orthorhombic Ca₃In₂As₄ (No. 58) was studied in r²SCAN+rVV10, where its convex hull distance ΔE_hull equals 0.0 meV per atom, its cohesive energy Ec equals 3.73 eV per atom and its density equals 4.70 g/cc. In experiments on Ca3In2As4 (orthorhombic), the density is 4.69 g/cm³ (calculated from X-ray cell).

A random solid solution of SrGa₁.₅Al₂.₅O₇ (No. 15) was studied in r²SCAN, where its volume per atom equals 14 Å^3/atom.

Within r²SCAN, phi-Mn₃Al₁₀ (101̄1) (Al (out of 3 Al) termination above 2 Al) is found to have a WF of 4.4 eV.

La_Al in YAG (Y₃Al₅O₁₂) (16a position with (x, y, z) = (0, 0, 0)) was studied in r²SCAN with HSE06 band edges (remark: further charges may be stable), where its 0–0 transition energy for electron capture starting from charge state +1 equals 5.30 eV, its structural relaxation energy after a defect of charge +1 captures an electron equals 1.44 eV, its mean phonon energy Eph for capture of an electron by the +1 charge state equals 64 meV, its lower limit of the Huang-Rhys parameter for electron capture at q = +1 equals 22.6, its classical electron capture barrier ΔEb (initial charge +1) equals 2.58 eV and its free-to-bound emission peak (radiative electron capture, initial q = +1) equals 3.86 eV.

Within HSE06, tetragonal La₂Zn₂SbAsO₂ (100) (No. 99) (LaZnSbO termination above LaZnAsO, from the bulk band edges) is found to have an electron affinity of 3.0 eV.

Within r²SCAN, migration of the In_Ag–Va_Ag pair in Ag is found to have a barrier to long-range migration in three dimensions of 0.64 eV, an energy of the highest saddle point for an impurity jump of 0.43 eV, a diffusion activation energy Q of 1.37 eV, a monovacancy formation energy of 0.86 eV and an Eb (solute–vacancy, positive = attractive) of 0.13 eV. When Ag (Fm-3m) is measured, the activation energy of diffusion is 1.7619 eV (single crystal, for In, tracer).

Within r²SCAN, the (110) surface of TaRu3 (Pm-3m) (ending in half a plane of Ru over TaRu) is found to have a WF of 4.3 eV.

Within r²SCAN, tetragonal Hf₄TiN₅ (100) (No. 87) (HfN termination above HfN and TiN) is found to have an average surface stress (fxx + fyy)/2 (positive in tension) of 3.2 N/m.